First-principles data

* triclinic Cu2Mo2O7 in P-1, #2: hybrid DFT (HSE06) calculated VBM–CBM gap 2.22 eV
* Hf3Cu in Pm-3m: PET-OMat-S (machine-learned potential) ΔEf 0.09 eV per atom
* rhombohedral Cd4O5Zn in R3m, #160, P = 4 GPa: MACE-MPA-0 (machine-learned potential) atomic volume 15.4 Å³/atom
* monoclinic H8N2Pb4S2 in C2/c, #15: rev-vdW-DF2 hole effective mass (harmonic mean over directions) 0.685 m₀
* tetragonal Ge3Pd4Sr2Zn in P-4m2, #115: hybrid DFT (HSE06) (remark: without LO-TO splitting) highest phonon wavenumber at q = 0 (without LO–TO splitting) 194 1/cm
* β-tin monoselenide, ε_biax = -1.5% in the (001) plane: r²SCAN+rVV10 (remark: doubtful: the gap is so narrow that the bands may be inverted) electron effective mass m* 0.18 m₀
* trigonal Co5Ge2Ni2Si2 in P3m1, #156: PET-OMat-S (machine-learned potential) lowest optical-branch frequency at the BZ center (negative for an imaginary mode) 75.61 1/cm
* tetragonal PTO, +1.5% [110]/[001] shear strain: r²SCAN+SOC (remark: doubtful) electron effective mass m* 1.04 m₀
* hexagonal GeRhSc in P-62m, #189, +1.6% [11-20] uniaxial strain, lateral dimensions fixed: hybrid DFT (HSE06) calculated VBM–CBM gap 0.00 eV
* CaO2 in I4/mmm: DFT (r2SCAN) calculated minimum vertical band gap 3.647 eV
* cubic CrHf8Ir4V3 in Pm-3m, #221: PET-OMat-S (machine-learned potential) atomic volume 17.2 Å³/atom
* tetragonal Al4ScTa2 in I4/mmm, #139, in the unit cell of ScTa2Ga4: HISS+SOC calculated VBM–CBM gap 0.00 eV
* orthorhombic Mg3MnO4 in Pmmm, #47, ε_biax = +0.8% in the (010) plane: hybrid DFT (HSE06) total magnetic moment per atom 0.00 μ_B/atom
* Y2CrPt3Si4 in P-4m2: vdW-DF-C09 (remark: doubtful: it includes the strain energy of another functional's geometry) ΔEf -0.96 eV per atom
* hexagonal MgSe2Zn in P-6m2, #187, under uniaxial strain of +1% in the [0001] direction: PBEsol+D3(BJ) strain energy 0.516 meV/atom, uniaxial tensile stress (negative in compression) 0.733 GPa
* trigonal Al2C2FeV3 in P3m1, #156: PET-OMat-S (machine-learned potential) (remark: without LO-TO splitting) highest phonon wavenumber at q = 0 (without LO–TO splitting) 685 1/cm